ZnO, iridium at the zinc position, M_tot = 2 μ_B at q = +1, M_tot = 3 μ_B at q = 0; DD-r2SCAN (remark: a lower electronic state was found; one vibration describes it poorly; such values missed their lab check); mean number of phonons emitted (Huang–Rhys factor) on relaxing in charge state +1 from the charge 0 geometry 41; ħΩ (charge +1, +1/0 configuration coordinate) 35 meV; ħΩ (charge 0, +1/0 configuration coordinate) 33 meV; photoluminescence linewidth at 0 K for recombination of a valence-band hole with the defect in charge state 0 0.32 eV
bixbyite In2O3, selenium at the oxygen position, M_tot = 0 μ_B at q = +6, M_tot = 1 μ_B at q = +5; DD-r2SCAN (remark: it has rearranged away from the named sites; one charge is never the lowest (negative U); an unsure charge correction; one vibration describes it poorly; such values missed their lab check); mean number of phonons emitted (Huang–Rhys factor) on relaxing in charge state +6 from the charge +5 geometry 46; ħΩ (charge +6, +6/+5 configuration coordinate) 56 meV; ħΩ (charge +5, +6/+5 configuration coordinate) 31 meV
beta-Si3N4 in P63/m, Mg on Si's site next to Ti on Si's site, net spin 0 μB at charge 0 and 1 μB at charge -1, in a metastable form at charge -1; DD-r2SCAN (remark: one vibration describes it poorly; from an extrapolated curve; such values missed their lab check); mean number of phonons emitted (Huang–Rhys factor) on relaxing in charge state 0 from the charge -1 geometry 20
α-quartz SiO2 in P3221, C on Si's site next to interstitial H, net spin 0 μB at charge +1 and 1 μB at charge 0, in a metastable form at charge 0; DD-r2SCAN (remark: one charge is never the lowest (negative U); one vibration describes it poorly; such values missed their lab check); mean number of phonons emitted (Huang–Rhys factor) on relaxing in charge state +1 from the charge 0 geometry 43; ħΩ (charge +1, +1/0 configuration coordinate) 66 meV; mean number of phonons emitted (Huang–Rhys factor) on relaxing in charge state 0 from the charge +1 geometry 30; ħΩ (charge 0, +1/0 configuration coordinate) 69 meV; photoluminescence linewidth at 0 K for recombination of a conduction-band electron with the defect in charge state +1 0.55 eV; photoluminescence linewidth at 0 K for recombination of a valence-band hole with the defect in charge state 0 0.85 eV
β-Ga2O3 in C2/m, Br on O's site, on the O site with 3 Ga neighbours at a mean 1.91 Å, net spin 0 μB at charge +3 and 1 μB at charge +2; HISS (remark: one charge is never the lowest (negative U); one vibration describes it poorly; from an extrapolated curve; such values missed their lab check); mean number of phonons emitted (Huang–Rhys factor) on relaxing in charge state +3 from the charge +2 geometry 62
α-Al2O3, tellurium at the oxygen position, M_tot = 0 μ_B at q = 0, M_tot = 1 μ_B at q = -1; r2SCAN (remark: one charge is never the lowest (negative U); one vibration describes it poorly; one charge would lose its carrier to a band; from an extrapolated curve; such values missed their lab check); mean number of phonons emitted (Huang–Rhys factor) on relaxing in charge state -1 from the charge 0 geometry 92